Calculated properties

Task: estimate the PBEsol result for lead replacing aluminum (Pb_Al) in Ta2NiAl3 (R-3m) (site fraction 1/12).
Answer: DOS within ~0.4 eV of E_F 0.501 states/eV per atom

Task: estimate the BEEF-vdW result for lanthanum replacing strontium (La_Sr) in SrCuIn3 (I4mm) (site fraction 1/5).
Answer: DOS within ~0.4 eV of E_F 0.441 states/eV per atom

Task: estimate the rVV10 result for tantalum replacing niobium (Ta_Nb) (site 2 of 2) in Nb2MoSe4Te2 (P3m1) (12.5% Ta doping) (remark: doubtful: the cells may differ in a second way, such as a distortion that only some of them made, so their differences needn't come from the stated change).
Answer: DOS within ~0.4 eV of E_F 0.650 states/eV per atom, spin polarization near the Fermi level -2.09 %, net spin magnetisation per cell 2.017 Bohr magnetons and largest single-site spin moment (m_max) 0.310 Bohr magnetons

Task: estimate the optB88-vdW result for a neutral barium-site vacancy (V_Ba) in Ba2IrAgN (P4/mmm) (supercell size: 30 atoms).
Answer: DOS within ~0.4 eV of E_F 0.391 states/eV per atom

Q: What does BEEF-vdW give for vanadium replacing titanium (site 1 of 2) in Ti3Ni13 (P-6m2) (16.7% V doping)?
A: The DOS within ~0.4 eV of E_F is 1.140 states/eV per atom, the net spin magnetisation per cell is 0.002 Bohr magnetons and the largest single-site spin moment (m_max) is 0.000 Bohr magnetons.

Q: What does optB88-vdW+U give for gold replacing copper (Au_Cu) in LaCu2Sb2Se2O4 (I4/mmm) (site fraction 1/8)?
A: The DOS within ~0.4 eV of E_F is 0.249 states/eV per atom.

Q: What does r²SCAN+D3(BJ) give for Hf3ZrTaS6Se4 (Cm)?
A: The DOS within ~0.4 eV of E_F is 0.253 states/eV per atom and the mixing enthalpy with respect to Cm Hf3Zr2S6Se4 and Cm Hf3Ta2S6Se4 is 6.807 meV per atom.

Task: estimate the r²SCAN result for manganese replacing cobalt (Mn_Co) (next to 8 Co and 4 Ti) in Ti2RhCo5 (I4/mmm) (site fraction 1/20).
Answer: DOS within ~0.4 eV of E_F 0.712 states/eV per atom and largest single-site spin moment (m_max) 3.182 Bohr magnetons